Simulation summary

| Crystal | Space group | System | Method | Remark | ΔH<sub>f</sub> [eV per atom] | experiment |
|---|---|---|---|---|---|---|
| rock-salt KBr | Fm-3m | - | DFT-PBEsol | - | -1.85 | formation enthalpy -392.17 kJ/mol (298 K) |
| Ti<sub>4</sub>GaCuZn<sub>6</sub> | P2/c | 2/2 superlattice | PET-OMat-S (machine-learned potential) | - | -0.22 | - |
| Ta<sub>2</sub>MoFe | P4/mmm | - | DFT-HSE06 | doubtful: it includes the strain energy of another functional's geometry | -0.03 | - |
| RuCo | Pmma | - | RPA@PBEsol | doubtful: it includes the strain energy of another functional's geometry | 0.15 | - |
| Zr<sub>2</sub>Rh | I4/mmm | - | RPA@PBEsol | doubtful: it includes the strain energy of another functional's geometry | -0.57 | - |
| Fe4InGa | P-3m1 | 2 + 2 superlattice | DFT-r2SCAN | - | 0.04 | - |
| BaAuGa | Pnma | - | DFT (LDA) | doubtful: it includes the strain energy of another functional's geometry | -0.61 | - |
| Ca<sub>2</sub>AuO<sub>3</sub> | C2/m | - | DFT-PBEsol | - | -2.05 | - |
| LaPdGa2 | Cmcm | - | PET-MAD-S 1.6 (machine-learned potential) | - | -0.85 | - |
| L12 TiRh<sub>3</sub> | - | - | DFT-HSE06 | doubtful: it includes the strain energy of another functional's geometry | -0.80 | - |
| Au<sub>4</sub>In<sub>4</sub>BiSb | P-3m1 | 1/1 superlattice | PET-MAD-S 1.6 (machine-learned potential) | - | -0.15 | - |
| MgGeSbAs | I2<sub>1</sub>2<sub>1</sub>2<sub>1</sub> | 1/1 superlattice | DFT-PBEsol | - | -0.11 | - |
| Ru<sub>2</sub>BiSb | Pmc2<sub>1</sub> | 1/1 superlattice | BLYP | doubtful: it includes the strain energy of another functional's geometry | 0.38 | - |
| K<sub>2</sub>FeRuO<sub>6</sub> | R-3m | 2/2 superlattice | DFT-r2SCAN | - | -1.39 | - |
| C15 HfCr<sub>2</sub> | - | - | optB88-vdW | - | -0.10 | - |
| PtGeO | Pca2<sub>1</sub> | - | DFT-r2SCAN | - | -0.93 | - |
| CdTiAlGa | Pmmm | 3 + 3 superlattice | MACE-MPA-0 (machine-learned potential) | - | -0.23 | - |
| NbVRu<sub>4</sub>Zn<sub>2</sub> | P4/mmm | 2/2 superlattice | DFT-PBEsol | - | -0.21 | - |
| Cr4Mn6AlIn | P4/mmm | 1 + 1 superlattice | optB86b-vdW | - | -0.04 | - |
| Ba3SSe2 | P-3m1 | - | PET-OMAD-S (machine-learned potential) | - | -2.05 | - |
| Ti<sub>2</sub>MgZnGa<sub>2</sub> | P-3m1 | 2/2 superlattice | DFT (LDA) | - | -0.27 | - |
| A15 Mo<sub>3</sub>Ir | - | - | DFT-r2SCAN | - | -0.09 | - |
| TiCoRhSi | Cmme | 1/1 superlattice | vdW-DF-cx | doubtful: it includes the strain energy of another functional's geometry | -0.79 | - |
| BaSrAu2As2 | P-3m1 | 1 + 1 superlattice | optPBE-vdW | - | -0.98 | - |
| ScZr<sub>3</sub>P<sub>2</sub> | I4mm | - | DFT-PBEsol | - | -1.13 | - |
| EuHCl | P4/nmm | - | SevenNet-0 (machine-learned potential) | - | -1.59 | - |
| NbWIr<sub>6</sub> | P-3m1 | 2/2 superlattice | rSCAN | doubtful: it includes the strain energy of another functional's geometry | -0.51 | - |
| PtGe<sub>2</sub> | Fm-3m | - | DFT-PBEsol | - | -0.36 | - |
| MgAlY<sub>6</sub>C<sub>2</sub> | P4/mmm | 1/1 superlattice | MACE-MPA-0 (machine-learned potential) | - | -0.35 | - |
| Co<sub>2</sub>HfSiGe | I4mm | 3/3 superlattice | MACE-MPA-0 (machine-learned potential) | - | -0.59 | - |
| HgAsP | Pmma | 1/1 superlattice | mBEEF | doubtful: it includes the strain energy of another functional's geometry | 0.11 | - |
| Rb<sub>2</sub>CaMgSb<sub>2</sub> | P-4m2 | - | DFT (LDA) | doubtful: it includes the strain energy of another functional's geometry | -0.73 | - |